DFT results

| formula | symmetry | theory | E_form [eV per atom] | observed |
|---|---|---|---|---|
| zinc blende CdTe | - | r2SCAN+rVV10 | -0.52 | formation enthalpy -22.1 kcal/mol (zincblende) |
| NiHf2O5 | P21/c | r2SCAN+U | -3.17 | - |
| InScSe₄Zn | #15 | r2SCAN+rVV10 | -1.18 | - |
| PrH3 | C2/m | r²SCAN | -0.62 | - |
| ErO₉Ru₃ | #166 | r²SCAN | -1.58 | - |
| Ca2NiPdNH | Pmmm | r²SCAN | -0.69 | - |
| ZrMo2O7 | Pnna | r2SCAN+rVV10 | -2.56 | - |
| As₄Ba₂La₂Ni | #11 | r²SCAN | -1.33 | - |
| AgO₃Zr | #4 | r²SCAN | -2.28 | - |
| B₃CoFe₃ | #62 | r²SCAN | -0.23 | - |
| Ge₂N | #14 | r²SCAN | -0.01 | - |
| RuWO4 | Cmm2 | r2SCAN+rVV10 | -1.81 | - |